First-principles data

rhombohedral thallium(III) oxychloride (#166) was studied in optB86b-vdW, where its calculated smallest direct bandgap minus fundamental bandgap of an isolated layer equals 0.10 eV, its monolayer ionization potential equals 8.07 eV, its work function difference ΔΦ between the two faces of a free-standing layer equals 0.00 eV, its calculated bandgap difference ΔEg (isolated layer minus bulk crystal) equals 0.40 eV and its net magnetic moment per unit area of a freestanding monolayer equals 0 μB per nm².